DFT results

Ge2CO2 [I-4m2] (-3% biaxial strain in the (001) plane) was studied in HSE06@PBE, where its computed minimum direct band gap equals 2.897 eV.